* wurtzite GaN doped with 41.7% Sc on the cation sites, (0001) film, -3% biaxial strain, one Ga28Sc20N48 SQS, single-domain: r2SCAN+rVV10 (remark: not checked against measurements) piezoelectric coefficient e33 0.92 C/m2, piezoelectric coefficient e31 -0.65 C/m2, piezoelectric coefficient e15 -0.45 C/m2, e31,f piezoelectric coefficient of a substrate-clamped film -1.09 C/m2
* wurtzite Al0.67Sc0.33N with substitutional Be (2.08% of cations) and substitutional O (2.08% of anions), stress-free, Al31Sc16BeN47O SQS supercell, one configuration, monodomain: PBEsol (remark: not checked against measurements) piezoelectric coefficient e33 2.76 C/m2, piezoelectric coefficient e31 -0.71 C/m2, piezoelectric coefficient e15 -0.23 C/m2, e31,f piezoelectric coefficient of a substrate-clamped film -2.65 C/m2
* polar o-Hf0.5Zr0.5O2 co-doped on the cation sublattice with In (6.25%) and Ta (6.25%), no applied stress, random alloy modelled by one Hf14Zr14In2Ta2O64 SQS, single-domain, axis convention: 1 the longest axis, 3 parallel to P on the fluorite-referenced branch: HSE06 (remark: not checked against measurements) piezoelectric coefficient e33 -1.43 C/m2, piezoelectric coefficient e31 -2.34 C/m2, piezoelectric coefficient e32 -1.60 C/m2, piezoelectric coefficient e15 -0.37 C/m2, piezoelectric coefficient e24 0.57 C/m2
* polar orthorhombic (Pca21) HfO2 with Sc on 12.5% of the cation sites and Nb on 12.5% of the cation sites, stress-free, one quasi-random Hf24Sc4Nb4O64 cell, single domain, axis 1 the long one and 3 along the polarization as counted from fluorite: r2SCAN (remark: not checked against measurements) piezoelectric coefficient e33 -1.36 C/m2, piezoelectric coefficient e31 -2.45 C/m2, piezoelectric coefficient e32 -1.75 C/m2, piezoelectric coefficient e15 -0.43 C/m2, piezoelectric coefficient e24 0.68 C/m2
* Mg-doped polar orthorhombic HfO2 (Pca2₁) with Mg on 3.12% of cation sites and charge-compensating vacancies on 1.56% of O sites, single-domain (001) epitaxial film at -1% in-plane biaxial strain, single Hf31MgO63 SQS, 1 ∥ long axis, 3 ∥ polarization defined relative to the fluorite phase: LDA (remark: not checked against measurements) piezoelectric coefficient e33 -1.05 C/m2, piezoelectric coefficient e31 -0.79 C/m2, piezoelectric coefficient e32 -1.32 C/m2, piezoelectric coefficient e15 -0.05 C/m2, piezoelectric coefficient e24 0.76 C/m2
* Sr-Sn co-doped wurtzite GaN with 12.5% Sr and 12.5% Sn on the cation sites, stress-free, Ga36Sr6Sn6N48 SQS supercell, one configuration, monodomain: LDA (remark: not checked against measurements; the gap is narrow, which makes responses unsure) piezoelectric coefficient e33 0.83 C/m2, piezoelectric coefficient e31 -0.46 C/m2, piezoelectric coefficient e15 -0.33 C/m2, e31,f piezoelectric coefficient of a substrate-clamped film -0.75 C/m2
* polar orthorhombic ZrO2 (space group Pca2_1) with compensating V_O on 1.56% of O sites and La on 6.25% of cation sites, the dopants filling adjacent cation planes normal to the b axis in turn, at zero stress, Zr30La2O63 supercell without domain walls, tensor axes: 1 long axis, 3 along P (P = 0 in fluorite): PBEsol (remark: not checked against measurements) piezoelectric coefficient e33 -1.67 C/m2, piezoelectric coefficient e31 -1.67 C/m2, piezoelectric coefficient e32 -1.63 C/m2, piezoelectric coefficient e15 -0.36 C/m2, piezoelectric coefficient e24 0.75 C/m2
* Sr-doped polar orthorhombic ZrO2 (Pca2₁) with Sr on 3.12% of cation sites and charge-compensating vacancies on 1.56% of O sites, single-domain (001) epitaxial film at -3% in-plane biaxial strain, single Zr31SrO63 SQS, 1 ∥ long axis, 3 ∥ polarization defined relative to the fluorite phase: PBEsol (remark: not checked against measurements; functionals disagree widely) piezoelectric coefficient e33 -0.64 C/m2
* Pb-doped polar orthorhombic Hf0.5Zr0.5O2 (Pca2₁) with Pb on 3.12% of cation sites and charge-compensating vacancies on 1.56% of O sites, no applied stress, random alloy modelled by one Zr16Hf15PbO63 SQS, single-domain, axis convention: 1 the longest axis, 3 parallel to P on the fluorite-referenced branch: r2SCAN+rVV10 (remark: not checked against measurements) piezoelectric coefficient e33 -1.44 C/m2, piezoelectric coefficient e31 -1.61 C/m2, piezoelectric coefficient e32 -1.75 C/m2, piezoelectric coefficient e15 -0.24 C/m2, piezoelectric coefficient e24 0.66 C/m2
* Gd-doped polar orthorhombic HfO2 (Pca2₁) with Gd on 6.25% of cation sites and charge-compensating vacancies on 1.56% of O sites, single-domain (111) epitaxial film at 0% in-plane biaxial strain, single Hf30Gd2O63 SQS, 1 ∥ long axis, 3 ∥ polarization defined relative to the fluorite phase: r2SCAN (remark: not checked against measurements) piezoelectric coefficient e33 -1.23 C/m2, piezoelectric coefficient e31 -1.65 C/m2, piezoelectric coefficient e32 -1.42 C/m2, piezoelectric coefficient e15 -0.27 C/m2, piezoelectric coefficient e24 0.60 C/m2
* ZnO (wurtzite), Sc content 4.17% of cation sites, compensating cation vacancies 2.08% of cation sites, stress-free, Zn45Sc2O48 SQS supercell, one configuration, monodomain: r2SCAN (remark: not checked against measurements; functionals disagree widely) piezoelectric coefficient e33 2.14 C/m2
* wurtzite AlN with In on 16.7% of the cation sites, stress-free, one quasi-random Al40In8N48 cell, single domain: LDA (remark: not checked against measurements) piezoelectric coefficient e33 1.45 C/m2, piezoelectric coefficient e31 -0.64 C/m2, piezoelectric coefficient e15 -0.40 C/m2, e31,f piezoelectric coefficient of a substrate-clamped film -1.09 C/m2
* Sr-doped polar orthorhombic HfO2 (Pca2₁) with Sr on 3.12% of cation sites and charge-compensating vacancies on 1.56% of O sites, single-domain (111) epitaxial film at +3% in-plane biaxial strain, single Hf31SrO63 SQS, 1 ∥ long axis, 3 ∥ polarization defined relative to the fluorite phase: LDA (remark: not checked against measurements; functionals disagree widely) piezoelectric coefficient e33 -1.36 C/m2
* cation-substituted wurtzite AlN with 12.5 Mg and 12.5 Zr atoms per 100 cation sites and the dopants filling neighboring c-plane layers one at a time, no applied stress or strain, Al36Mg6Zr6N48 cell, mono-domain: r2SCAN+rVV10 (remark: not checked against measurements) piezoelectric coefficient e33 1.32 C/m2, piezoelectric coefficient e31 -0.48 C/m2, piezoelectric coefficient e15 -0.48 C/m2, e31,f piezoelectric coefficient of a substrate-clamped film -0.95 C/m2
* Sn-doped polar orthorhombic HfO2 (Pca2₁) with Sn on 18.8% of cation sites, no applied stress, random alloy modelled by one Hf26Sn6O64 SQS, single-domain, axis convention: 1 the longest axis, 3 parallel to P on the fluorite-referenced branch: r2SCAN+rVV10 (remark: not checked against measurements) piezoelectric coefficient e33 -2.41 C/m2, piezoelectric coefficient e31 -3.54 C/m2, piezoelectric coefficient e32 -2.01 C/m2, piezoelectric coefficient e15 -0.56 C/m2, piezoelectric coefficient e24 0.29 C/m2
* Sc-doped polar orthorhombic Hf0.5Zr0.5O2 (Pca2₁) with Sc on 6.25% of cation sites and charge-compensating vacancies on 1.56% of O sites, single-domain (001) epitaxial film at -1% in-plane biaxial strain, single Hf15Zr15Sc2O63 SQS, 1 ∥ long axis, 3 ∥ polarization defined relative to the fluorite phase: r2SCAN+rVV10 (remark: not checked against measurements) piezoelectric coefficient e33 -1.02 C/m2, piezoelectric coefficient e31 -0.90 C/m2, piezoelectric coefficient e32 -1.51 C/m2, piezoelectric coefficient e15 -0.09 C/m2, piezoelectric coefficient e24 0.74 C/m2